DFT results

According to r2SCAN+rVV10, Ba2NiRh (R3m) (remark: elastically unstable) has a stiffness coefficient c11 of 72.0 GPa, a stiffness coefficient c12 of 34.0 GPa, a stiffness coefficient c13 of 3.1 GPa, a stiffness coefficient c33 of 23.6 GPa, a stiffness coefficient c44 of -0.7 GPa and a stiffness coefficient c14 of 0.1 GPa. At the r2SCAN level, monoclinic ordered PtGe0.75Si0.25 (Pm) shows a stiffness coefficient c46 of -3.5 GPa. According to r2SCAN, trigonal TlPd2Se3 (P-3m1) has a stiffness coefficient c11 of 83.6 GPa, a stiffness coefficient c12 of 29.7 GPa, a stiffness coefficient c13 of 20.1 GPa, a stiffness coefficient c33 of 25.7 GPa, a stiffness coefficient c44 of 11.8 GPa and a stiffness coefficient c14 of 6.4 GPa. At the r2SCAN+rVV10 level, PtAlTe4 (C2/m) shows a stiffness coefficient c46 of -18.4 GPa. According to r2SCAN+rVV10, Cu(NH3)2Br (C2/c) has a stiffness coefficient c44 of 3.4 GPa, a stiffness coefficient c55 of 10.1 GPa, a stiffness coefficient c66 of 6.2 GPa, a stiffness coefficient c15 of -10.0 GPa, a stiffness coefficient c25 of -0.3 GPa and a stiffness coefficient c35 of -1.5 GPa. According to r2SCAN, Ba2Ti6O11N2 (Cm) has a stiffness coefficient c46 of 8.3 GPa. According to r2SCAN, rhombohedral Au4AlP10 (R3m) has a stiffness coefficient c11 of 174 GPa, a stiffness coefficient c12 of 75.4 GPa, a stiffness coefficient c13 of 41.0 GPa, a stiffness coefficient c33 of 181 GPa, a stiffness coefficient c44 of 38.5 GPa and a stiffness coefficient c14 of 11.7 GPa. At the r2SCAN level, cubic ZnGa5O8 (F-43m) shows a stiffness coefficient c11 of 261 GPa, a stiffness coefficient c12 of 153 GPa and a stiffness coefficient c44 of 84.6 GPa. According to r2SCAN, triclinic Co7Al12 (P-1) has a stiffness coefficient c45 of 7.8 GPa, a stiffness coefficient c46 of 8.3 GPa and a stiffness coefficient c56 of 6.4 GPa. At the r2SCAN+rVV10 level, orthorhombic Sr3AlBi3 (Cmce) shows a stiffness coefficient c11 of 62.5 GPa, a stiffness coefficient c12 of 20.5 GPa, a stiffness coefficient c13 of 16.4 GPa, a stiffness coefficient c22 of 62.3 GPa, a stiffness coefficient c23 of 21.1 GPa and a stiffness coefficient c33 of 71.4 GPa. At the r2SCAN+rVV10 level, cubic Rb3Bi shows a stiffness coefficient c11 of 15.5 GPa, a stiffness coefficient c12 of 11.0 GPa and a stiffness coefficient c44 of 12.8 GPa. At the r2SCAN level, orthorhombic Sr2Rh5Zn5 (Pmmm) shows a stiffness coefficient c11 of 222 GPa, a stiffness coefficient c12 of 94.4 GPa, a stiffness coefficient c13 of 69.2 GPa, a stiffness coefficient c22 of 181 GPa, a stiffness coefficient c23 of 66.0 GPa and a stiffness coefficient c33 of 182 GPa.